Calculated properties

the reaction HI* + O* → OH* + I* on Co/Si-terminated CoSi2(110) was studied in harmonic transition-state theory on r2SCAN+rVV10//rev-vdW-DF2 (remark: the same calculation in rev-vdW-DF2 missed its lab check on barriers; a lower minimum lies just before the saddle), where its log₁₀(k<sub>1</sub>/s⁻¹), forward step, per site with θ = 1 for each adsorbed reactant, T = 200 °C equals 13.0, its log₁₀(k<sub>1</sub>/s⁻¹), forward step, per site with θ = 1 for each adsorbed reactant, T = 300 °C equals 13.1 and its log₁₀(k<sub>1</sub>/s⁻¹), forward step, per site with θ = 1 for each adsorbed reactant, T = 400 °C equals 13.0. The band of the Si-N stretch of NH2 bonded to Ru and Si (mixed with the motion of the slab's own bonds; one mode per cell) at the reacting site after the step Ru(dmbd)(CO)3 → Ru(dmbd)(CO)2* + CO (dmbd = 2,3-dimethylbutadiene) on (0001)-oriented β-Si<sub>3</sub>N<sub>4</sub> with 6.0 NH<sub>2</sub> and 6.0 NH surface species per nm² (1.5 nm² per periodic cell) was studied in r2SCAN+rVV10 (remark: the product may have lower forms), where its mean bond length ⟨r⟩ of the stretching bonds equals 1.780 angstrom, its Cartesian force constant of the bonded pair projected onto the bond axis equals 14.5 eV/Å² and its contribution of the assigned motion to the band equals 75 %. the [WO<sub>3</sub>(C<sub>2</sub>H<sub>4</sub>NO<sub>2</sub>)<sub>2</sub>]²⁻ anion in water (distorted octahedral, singlet, ligand bound by 2 amine N and 1 carboxyl O; ligand, in any protonation state: glycinate) was studied in ωB97M-V/SMD//B3LYP-D4 with no outer waters, where its W partial atomic charge (IAO) equals 1.94 e, its mean intrinsic atomic orbital charge per glycinate ligand equals -0.66 e, its average IAO charge per oxo ligand equals -0.87 e and its IAO charge on the most positive H equals 0.337 e. Within HSE06 on r2SCAN+rVV10 geometries, polar orthorhombic (Pca21) Hf0.5Zr0.5O2 with Sc on 12.5% of the cation sites and compensating vacancies on 3.12% of the O sites ((001) film at 0% biaxial strain, one quasi-random Hf14Zr14Sc4O62 cell, uniform polarization reversal through the tetragonal structure) is found to have a calculated bandgap (at the transition state) of 5.48 eV. P<sub>O</sub> in β-Ga<sub>2</sub>O<sub>3</sub> (C2/m, No. 12) (3-coordinate O site, mean O–Ga bond length 1.87 Å, spin-only moments 1 μB (charge +2) and 0 μB (charge +1), charge +2 in a higher-lying local minimum) was studied in HSE06 (remark: one charge is never the lowest (negative U); the host also self-traps holes; such barriers missed their lab check, and real ones can be far lower), where its Marcus hole-capture barrier, q = +1 equals 0.00 eV. Within r2SCAN, diffusion of interstitial Cr in θ-Al<sub>2</sub>O<sub>3</sub> (path: the lowest for long-range travel along one line, charge 0) (remark: a rival form or path lies close; the supercell may bias an open shell's anisotropy; not checked against measurements) is found to have a dE_m/dε for in-plane biaxial strain, (001) plane (ε > 0 in tension) of 20 meV/% and a strain sensitivity of the diffusion (migration) barrier, ∂E<sub>m</sub>/∂ε, uniaxial stress along [100], tension positive of 0 meV/%. An O atom (bonded to 2 In and 1 Zn; to 2 In and 2 Zn without the defect; 2.71 Å from the defect) at interstitial H (charge +1; as a hydroxyl; nearest metals Zn at 2.3 Å, In at 2.7 Å, Zn at 2.8 Å, In at 2.9 Å and Zn at 3.0 Å) in non-crystalline In-Zn oxide of metal composition In:Zn = 1:2 was studied in r2SCAN (remark: not checked against measurements; a learned potential made the glass; includes a lasting rearrangement of the glass; without the cell's charged background, about 0.2 eV higher per unit of positive charge; with the core hole its sign may differ), where its initial-state oxygen 1s core-electron binding energy minus its mean value in the film without defects equals -0.51 eV and its initial-state contribution to the O 1s binding energy shift, referenced to the same atom with no defect present equals -0.31 eV. Within rev-vdW-DF2, the reaction Rh(C2H4)2(acac)* → Rh(C2H4)(acac)* + C2H4* on Rh(111) precovered with 5.7 NH per nm² (1.57 nm² cell, acac: acetylacetonate) (remark: this method missed its lab check on clean surfaces' barriers; the barrier may be far too high, as the path may not begin at the reactant's lowest pose; DFT didn't follow the whole path; it binds differently on the clean surface; the clean surface's value is doubtful) is found to have a transition-state energy relative to that on the clean surface, both referenced to the gas phase of 2.19 eV. Ge at the coincidence interface of Ir(111) with Ti-terminated TiN(111) (one solute atom per 1.02 nm², matched at 16:13 surface cells, rotated by 13.9°, TiN strained by 0.8% and 0.8%) was studied in PBEsol (remark: not checked against measurements; an idealized interface, with no sites tried inside the TiN), where its segregation energy at the preferred site with respect to the substitutional position in bulk Ir (negative = exothermic) equals -0.24 eV. An O atom (bonded to 1 Ga and 3 Zn; 2.98 Å from the defect) at an O vacancy holding two H (charge 0; as two H on metals; the missing O was bonded to 2 Ga and 1 Zn; nearest metals Zn at 1.7 Å, Ga at 2.3 Å, Ga at 2.3 Å, Zn at 3.4 Å and Ga at 3.4 Å) in non-crystalline Ga-Zn oxide of metal composition Ga:Zn = 1:2 was studied in HSE06 on r2SCAN geometries (remark: such values missed their lab check; a learned potential made the glass), where its ¹⁷O C_Q equals 2.72 MHz. The ligand transfer F* + CH3COCl → Cl* + CH3COF, which hands Cl to a top Li atom (originally bonded to 5 F) on (100)-oriented LiF surface (1.18 nm² slab cell) was studied in rev-vdW-DF2//r2SCAN+rVV10 (remark: r2SCAN+rVV10 missed its lab check on barriers; a lower path may exist; the saddle may be that of another motion), where its E(TS) − E(adsorbed state) equals 1.23 eV, its relative energy of the transition state, with the separated reactants as zero equals 0.93 eV, its reverse barrier height referenced to the adsorbed products equals 1.08 eV and its effective activation energy E<sub>a</sub>,eff (largest uphill climb from any state to a later one, desorption included) equals 1.23 eV. An O atom (neighbours Ga at 1.91 Å (which has 5 O), Zn at 1.98 Å (4 O), Zn at 2.00 Å (5 O), Zn at 2.02 Å (4 O)) in non-crystalline Ga-Zn oxide of metal composition Ga:Zn = 1:1 (quenched sample no. 8, free of defects, convolved with a 1 eV broadening function, energies calibrated on the observed peak of ZnO) was studied in r2SCAN with a full core hole (remark: such values missed their lab check; a learned potential made the glass), where its leading-edge position of the O K-edge XAS at σ<sub>abs</sub> = 0.25 Mb equals 532.37 eV, its centroid energy of the O K-edge absorption spectrum between 528 and 548 eV equals 538.89 eV, its photon energy of the 1st of 3 absorption maxima at the oxygen K edge equals 535.8 eV, its position of the 2nd of 3 oxygen K-edge absorption peaks equals 537.6 eV and its hν at O K-edge XAS peak 3 of 3 equals 541.3 eV. Al on Zr's site next to N on O's site in monoclinic ZrO2 (P21/c) (charge +3, spin 1/2, on the O site with 3 Zr at a mean 2.09 Å, about C1 symmetry, nucleus: Zr with 7 O at 2.07 to 2.31 Å, 3.23 Å from the atom with the most spin) was studied in HSE06 (remark: the isotropic part is numerically unsure by about 3 MHz; the isotropic part lacks core polarization), where its isotropic ⁹¹Zr HFCC equals -19.6 MHz. Within r2SCAN, Si at the fcc Cu Σ9 (114)[1-10] symmetric tilt GB (one solute per 1.08 nm² of boundary area) (remark: only its sign was checked against measurements) is found to have a solute-induced change in the work of separation per solute atom in the Rice-Wang model, lowest-energy site on either fracture surface (negative = embrittling) of -0.23 eV and a W<sub>sep</sub>(segregated) − W<sub>sep</sub>(clean), solute at the lowest-energy site on either fracture surface of -0.03 J/m². Si<sub>Hf</sub>–Sn<sub>Hf</sub> in monoclinic HfO<sub>2</sub> (global-minimum configuration found for each charge state) was studied in DD-r2SCAN (remark: not checked against measurements), where its P<sub>min</sub> (q = 0), lowest principal value of the elastic dipole tensor P<sub>ij</sub> (P > 0 for expansion) equals -9.6 eV, its intermediate eigenvalue of the elastic dipole tensor in charge state 0 (positive for lattice expansion) equals -0.7 eV and its P<sub>1</sub> in the 0 charge state (elastic dipole principal values ordered P<sub>1</sub> ≥ P<sub>2</sub> ≥ P<sub>3</sub>, positive for dilatation of the crystal) equals 13.1 eV. An O atom (bonded to 2 In and 1 Zn at 1.98 to 2.13 Å) in amorphous In-Ga-Zn oxide (In:Ga:Zn = 4:1:1) (defect-free, quenched sample 5) was studied in HSE06 on r2SCAN geometries (remark: such values missed their lab check; a learned potential made the glass), where its ¹⁷O C_Q equals 3.22 MHz. The reaction O-H* + Al(iBu)3 → O-Al(iBu)2* + isobutane (first ligand exchange) on α-cristobalite SiO2(101) with 4.9 single silanols per nm² (1.63 nm² cell) was studied in r2SCAN+rVV10, where its position of the slab's highest filled level on the vacuum scale following the reaction and release of any volatile product equals -6.10 eV, its lowest unoccupied eigenvalue of the final-state slab (E<sub>vac</sub> = 0, any gas-phase product removed) equals -1.53 eV and its post-step minus pre-step surface dipole moment per cell (outward positive, any released gas excluded) equals 0.12 e Å. Within r2SCAN on r2SCAN+rVV10 geometries, γ-InSe (R3m) with As on 2% of the Se sites (3.4×10²⁰ cm⁻³) (bulk layered crystal, periodic array of neutral dopants, site beside 3 In (in its layer's lower half, along z), at the undoped r2SCAN+rVV10 lattice, site symmetry 3m, no spin-orbit coupling) (remark: not checked against measurements; another form is close in energy, and other methods may prefer it) is found to have an energy of the lowest VBM-derived level in the doped crystal relative to the undoped VBM of -0.510 eV, a spectral weight of the lowest VBM-derived level of 8 %, a doping-induced shift of the second-lowest VBM-derived level of 0.094 eV and a weight of the second-lowest split VBM level in the spectral function of 91 %. Within r2SCAN, ZrN (Fm-3m) (in tension along [210], other stresses relaxed) is found to have an E<sub>strain</sub> at tensile strain ε = 1% of 1.5 meV/atom, an E<sub>strain</sub> at tensile strain ε = 2.5% of 8.9 meV/atom, an E<sub>strain</sub> at tensile strain ε = 5% of 33.6 meV/atom, an E<sub>strain</sub> at tensile strain ε = 7.5% of 71.0 meV/atom, an E<sub>strain</sub> at tensile strain ε = 10% of 117.6 meV/atom and an E<sub>strain</sub> at tensile strain ε = 12.5% of 170.6 meV/atom. One N2 molecule in non-crystalline Y<sub>2</sub>Si<sub>2</sub>O<sub>7</sub> (lowest-energy interstitial site of one cell, centre 2.39 Å from the nearest pristine host atom, shortest contact with the host N···O 2.54 Å) was studied in rev-vdW-DF2 on r2SCAN+rVV10 geometries (remark: not checked against measurements; a learned potential made the glass), where its incorporation energy E<sub>inc</sub> (free-gas reference, negative means bound) equals 0.65 eV. Within HSE06, La<sub>Zr</sub>–H<sub>i</sub> in ordered Hf<sub>0.5</sub>Zr<sub>0.5</sub>O<sub>2</sub> (Pc, No. 7) (polar o-phase, (001) planes stacked Hf/Zr/Hf/Zr, q = +1, spin state S = 1/2, local symmetry ~C1) (remark: a lower, rearranged state exists) is found to have a total spin population on the H atoms of 0.00 electrons, a total spin population on the Hf atoms of -0.01 electrons, a total spin population on the La atoms of 0.03 electrons, a total spin population on the O atoms of 0.99 electrons and a total spin population on the Zr atoms of -0.02 electrons. Within ωB97M-V//ωB97X-D3(BJ), the protonolysis reaction TiCl<sub>3</sub>F(g) + HF(g) → TiCl<sub>2</sub>F<sub>2</sub>(g) + HCl(g) is found to have an Eckart tunnelling correction κ for the highest-energy TS at 100 °C of 1.2, an Eckart tunnelling correction κ for the highest-energy TS at 200 °C of 1.1, an Eckart tunnelling correction κ for the highest-energy TS at 300 °C of 1.1 and an Eckart tunnelling correction κ for the highest-energy TS at 400 °C of 1.1. Within r2SCAN ΔSCF on HSE06 geometries, a Si atom (bonded to 3 Si at 2.34 to 2.43 Å; 2.1 Å from the defect's centre; 7.6 Å into the Si0.75Ge0.25 from the other interface) at a Si vacancy (charge -2; 7.6 Å into the Si0.75Ge0.25 from the interface) in a stack of pseudomorphic Si0.75Ge0.25 on Si(001) (remark: atoms' shifts narrowly missed their lab check; one small model of the interface; the frozen core made Si's shifts 12% too large in test molecules) is found to have a Si 2p CLS vs. the mean BE in the defect-free Si<sub>0.75</sub>Ge<sub>0.25</sub> interior of -0.90 eV. Within r2SCAN on HSE06 geometries, a vanadium atom occupying an In lattice site in bixbyite In<sub>2</sub>O<sub>3</sub> (Ia-3, No. 206) (charge +1, spin 1/2, on the In site with 6 O at a mean 2.19 Å, about C2 symmetry, nucleus: O with 1 V at 1.88 Å and 3 In at 2.26 to 2.38 Å, 1.88 Å from the atom with the most spin, mean of 2 alike) is found to have a nuclear quadrupole coupling constant of ¹⁷O of -2.23 MHz and an atomic spin population (Voronoi partitioning) of -0.031 electrons.